Calculated properties

Formula & System & Method & Remark & Result \\
\hline
N-for-O substitution in amorphous Ga-Zn oxide with 1 Ga to every 2 Zn & in place of an O atom that was bonded to four Zn atoms at 1.90, 1.92, 1.95 and 2.04 Å & HSE06 (relaxed in HSE06) & a learned potential made the glass; not checked against measurements, and a related check on crystals missed; one site in one model & donor level (+1/0) below E$_c$ 1.57 eV; acceptor level (0/-1) below E$_c$ 1.20 eV; transition level (+1/-1) above E$_v$ 1.57 eV; donor level (+1/0) above E$_v$ 1.38 eV; acceptor level (0/-1) above E$_v$ 1.75 eV \\
single N-for-O substitution in an amorphous InGaZnO$_4$ model obtained by cooling at 270 K ps⁻¹ & O site with bonds of 1.90 Å to Ga, 1.98 and 2.05 Å to Zn and 2.19 Å to In before substitution & hybrid DFT (HSE06) & a learned potential made the glass; not checked against measurements, and a related check on crystals missed; the RPA puts such levels lower in energy; one site in one model & transition level (+1/-1) below E$_c$ 0.82 eV \\
interstitial O in amorphous In-Ga-Zn oxide (In:Ga:Zn = 2:1:1) & at a site where it rests at charge 0 as a peroxide ion, with O bonded to Zn at 2.06 Å, In at 2.18 Å, In at 2.40 Å, and O bonded to In at 2.16 Å, In at 2.19 Å, Zn at 2.28 Å & hybrid DFT (HSE06) & a learned potential made the glass; not checked against measurements, and a related check on crystals missed; the RPA puts such levels lower in energy; one site in one model & transition level (0/-2) below E$_c$ 0.80 eV \\
O-site N dopant in amorphous InGaZnO (In/Ga/Zn = 4/1/1) & O site, originally CN = 3 with r(O–In) = 2.11, 2.11, 2.11 Å & DFT (r2SCAN) & a learned potential made the glass; not checked against measurements, and a related check on crystals missed; the RPA puts such levels lower in energy; one site in one model; may include the glass's own relaxation & transition level (+1/-1) below E$_c$ 0.86 eV \\
O-site N dopant in amorphous InGaZnO (In/Ga/Zn = 5/1/6) & original O-site coordination: 1 Ga + 2 In at 1.84, 2.06 and 2.16 Å, respectively & DD-PBE0 & a learned potential made the glass; not checked against measurements, and a related check on crystals missed; one site in one model & transition level (+1/-1) below E$_c$ 1.23 eV; transition level (+1/-1) above E$_v$ 1.74 eV \\
interstitial O in amorphous In-Ga oxide (In:Ga = 1:2) & at a site where it rests at charge 0 as a peroxide ion, with O bonded to Ga at 1.91 Å, Ga at 1.94 Å, and O bonded to Ga at 1.99 Å, Ga at 2.03 Å & DFT (r2SCAN) & a learned potential made the glass; not checked against measurements, and a related check on crystals missed; a single hole may be bound too weakly; one site in one model & acceptor level (0/-1) below E$_c$ 0.61 eV; double acceptor level (-1/-2) below E$_c$ 1.09 eV; acceptor level (0/-1) above E$_v$ 1.25 eV; double acceptor level (-1/-2) above E$_v$ 0.78 eV \\
an adatom of Pd on free-standing monolayer h-BN & - & hybrid DFT (HSE06) & the conduction band edge is a weakly bound state; such values missed their lab check & donor level (+1/0) below E$_c$ 5.34 eV; acceptor level (0/-1) below E$_c$ 0.47 eV \\
O-site F dopant in amorphous InGaZnO (In/Ga/Zn = 1/3/2) & O site with bonds of 1.85 Å to Ga, 2.06 and 2.12 Å to In and 2.47 Å to Zn before substitution & HSE06 (relaxed in HSE06) & a learned potential made the glass; not checked against measurements; one site in one model; the ion has left its site, so it's more like an interstitial near a neutral vacancy & transition level (+1/-1) below E$_c$ -0.38 eV \\
an O vacancy in amorphous In-Ga-Zn oxide (In:Ga:Zn = 2:1:2) & 161-atom sample no. 2 & HSE06 (relaxed in HSE06) & a learned potential made the glass; not checked against measurements; the RPA puts such levels lower in energy & +2/0 transition level depth below the conduction band edge, from the global-minimum site of each charge state -0.10 eV \\
self-trapped holes (a peroxide at charge +2) in amorphous In-Ga-Zn oxide (In:Ga:Zn = 4:2:3) & on atoms within a few Å of an O site at the top of the valence band, originally bonded to Ga at 1.83 Å, Zn at 1.89 Å, Zn at 1.92 Å & DD-PBE0 & a learned potential made the glass; not checked against measurements, and a related check on crystals missed; one site in one model & transition level (+2/0) below E$_c$ 1.76 eV; transition level (+2/0) above E$_v$ 1.24 eV \\
an O vacancy holding one H in amorphous In-Ga oxide (In:Ga = 3:1) & mean over 6 sites with 3 In + 1 Ga around the site & hybrid DFT (HSE06) & a learned potential made the glass; not checked against measurements; the RPA puts such levels lower in energy; leaves out sites that trap nothing; some of its traps are shallow in r2SCAN, and may ionise in a larger cell & transition level (+1/-1) below E$_c$ -0.85 eV; depth of the ε(+1/-1) transition level below the CBM, after any downhill hop at each charge -1.23 eV \\
oxygen interstitial (O_i) in a-In-Ga-Zn-O with In:Ga:Zn = 3:2:1 & at a site where it rests at charge 0 as a peroxide ion, with O bonded to In at 2.13 Å, and O bonded to In at 2.26 Å, In at 2.36 Å, In at 2.37 Å & HISS & a learned potential made the glass; not checked against measurements, and a related check on crystals missed; one site in one model & transition level (0/-2) below E$_c$ 1.04 eV; transition level (0/-2) above E$_v$ 2.26 eV \\